Q: What does HSE06 give for Al3P2As [Imm2] (at 1 GPa)?
A: The theoretical E_g^dir is 2.273 eV.

Q: What does r2SCAN+rVV10 give for ordered Sn0.5Ge0.5Se0.75Te0.25 [Pm] (uniaxial strain ε = +1.5% along [010])?
A: The V/N is 27.0 Å3/atom.

Q: What does PET-OMAD-S (machine-learned potential) give for ordered Cd0.25Zn0.75Se0.5S0.25Te0.25 [Cm]?
A: The bulk modulus K is 58 GPa.

Task: estimate the PET-OMat-S (machine-learned potential) result for Cu3Au-type TiPt3 (uniaxial strain ε = +2% along [111]).
Answer: strain energy E_s 6.034 meV/atom and uniaxial tensile stress (negative in compression) 6.207 GPa

Task: estimate the PBEsol result for Li4AgCl5 [R-3m].
Answer: static ε_r 12.8

Q: What does PBEsol give for CdZn2S3 [P3m1] (under biaxial strain of +2.4% in the (11-20) plane, other dimensions fixed)?
A: The theoretical E_g^dir is 1.194 eV.

Task: estimate the SevenNet-l3i5 (machine-learned potential) result for VPbO2 [R-3m] (uniaxial strain ε = +2% along [11-20]).
Answer: minimum optical phonon frequency ω_min at the Γ point (imaginary modes negative) 47.95 cm-1

Task: estimate the OFR2 result for ZnYScAl [F-43m].
Answer: density of states N(E) averaged over approximately E_F ± 0.2 eV 0.586 states/eV per atom and average Fermi velocity 3.688 10⁵ m/s

Q: What does SevenNet-0 (machine-learned potential) give for Sn2Ge9Si [P3m1]?
A: The V/N is 25.4 Å3/atom.

Task: estimate the PET-OMat-S (machine-learned potential) result for VMo3 [Fm-3m].
Answer: bulk modulus K 237 GPa

Q: What does r2SCAN+D3(BJ)-ATM give for NbTa2 [Fd-3m]?
A: The V/N is 18.6 Å3/atom.

Task: estimate the HSE06 result for CaRhGa [P4/nmm] (remark: without LO-TO splitting).
Answer: highest Γ-point phonon frequency 242 cm-1

Task: estimate the MACE-MPA-0 (machine-learned potential) result for Sr2Au [Pnnm] (remark: without LO-TO splitting).
Answer: highest Γ-point phonon frequency 118 cm-1

Q: What does TPSS give for SrMg3Ag2 [P6/mmm]?
A: The density of states N(E) averaged over approximately E_F ± 0.2 eV is 0.530 states/eV per atom.

Task: estimate the HSE12+SOC result for LaRuRh2B [P4/mmm].
Answer: theoretical VBM–CBM gap 0.00 eV

Q: What does PBEsol give for NaLuTe2 [P-3m1] (remark: without LO-TO splitting)?
A: The highest Γ-point phonon frequency is 176 cm-1.